First-principles data

We ran DFT-r2SCAN on Ag2BeSiTe4 (I-4) and found that its formation energy per atom is -0.20 eV/atom.